First-principles data

compound; symmetry; theory; total magnetic moment per atom [μB per atom]
MgHfH4; R-3m; r2SCAN meta-GGA; 0.0
Ga5 Ir1 Zr3; P6̄2m; r2SCAN meta-GGA; 0.0
ordered Cs₀.₅Na₀.₅O; P6₃/mmc; r2SCAN meta-GGA; 0.0
TaPdTe5; Cmcm; r2SCAN+rVV10; 0.0
CsMgBr3; Pm-3m; r2SCAN+rVV10; 0.0
defect chalcopyrite zinc indium selenide; -; optB86b-vdW; 0.0
K1 Na1 O5 Ti2; Cm; r2SCAN+rVV10; 0.0
Cu3 Se4 Ti1; P4̄3m; r2SCAN meta-GGA; 0.0
Pt1 Sr1; Cmcm; r2SCAN meta-GGA; 0.0
Bi2 O12 Sb2 Ti3; R3; r2SCAN meta-GGA; 0.0
PbBrCl3; P-1; r2SCAN+rVV10; 0.0
Bi1 I1 In1 Se2; R3m; r2SCAN+rVV10; 0.0
Hg2MoO4; I222; r2SCAN+D4; 0.0
CoNiBe2; Fm-3m; DFT (PBEsol); 0.0
Ba1 H1 Tl1; Cmcm; r2SCAN meta-GGA; 0.0
V5NiGe2; I4/mcm; DFT (PBEsol); 0.0
β-antimony tribromide; -; r2SCAN+D3; 0.0
La1 Pt2 Zn2; I4/mmm; DFT (PBEsol); 0.0
C1 Ca1 Cs1 F1 O3; P6̄m2; r2SCAN meta-GGA; 0.0
As2 Na2 Pd1; Cmcm; r2SCAN+rVV10; 0.0
PbBrF; P4/nmm; HSE06+D3; 0.0
Cs1 K1 O1; P2₁/c; r2SCAN meta-GGA; 0.0
In2 Ni3 Pb1; P6/mmm; r2SCAN+rVV10; 0.0
LiHfRhPt; F-43m; DFT (PBEsol); 0.0
SnSeS; R-3m; rev-vdW-DF2; 0.0
Cd1 Ni3 S2 Sn1; R3̄m; DFT (PBEsol); 0.0
LiTl2VO4; Cmc21; r2SCAN+rVV10; 0.0
PtCdSn; Pnma; r2SCAN meta-GGA; 0.0
Al1 Cs1 Te2; C2/c; r2SCAN+rVV10; 0.0
Au3 B1 Se3; R3c; r2SCAN+rVV10; 0.0
In1 Li1 Mg1; P3m1; r2SCAN meta-GGA; 0.0
CsCl-type potassium bromide; -; r2SCAN+rVV10; 0.0